Simulation summary

low-density a-InGaZnO₄ (ρ = 5.24 g/cm³), O atom (bonded to 1 In, 1 Ga and 1 Zn at 1.87 to 2.04 Å), sample 3, generated by quenching, no defect introduced / r2SCAN with semicore states (remark: such values missed their lab check; a learned potential made the glass) / electric quadrupole coupling constant C_Q of the O-17 nucleus 5.26 MHz